Within HSE06+D3(BJ), Bi$_3$InSb$_2$Te$_9$ [Cm] (remark: doubtful: it includes the strain energy of another functional's geometry) is found to have a formation enthalpy of -0.21 eV per atom.